Simulation summary

formula  system  functional  remark  result
indium zinc oxide (amorphous, 1 In per 1 Zn)  Zn atom (bonded to 4 O; 3.55 Å from the defect) at an O vacancy holding two H (charge +2; as one H on metal and a hydroxyl; the missing O was bonded to 3 In and 1 Zn; nearest metals Zn at 1.9 Å, In at 2.2 Å, In at 2.2 Å, In at 2.7 Å and Zn at 3.3 Å)  r²SCAN  such values missed their lab check; a learned potential made the glass; the structure isn't a minimum in HSE06  nuclear quadrupole coupling constant C_Q of ⁶⁷Zn 28.0 MHz; EFG tensor asymmetry 0.27
Si(100)-(2×1), with one OH and one H on each dimer, and every OH on the same side of the row  O atom (bonded to C and Hf; accepting an H bond from O; one of 4 alike) of intact adsorbed Hf(OMe)4, coverage 0.85 per nm²  r²SCAN+rVV10  -  r(O-C) 1.42 angstrom; r(O-Hf) 2.00 angstrom; d(H···A) of the H-bond accepted from O 1.78 angstrom; z coordinate relative to the highest non-hydrogen atom of the slab without adsorbate 1.5 angstrom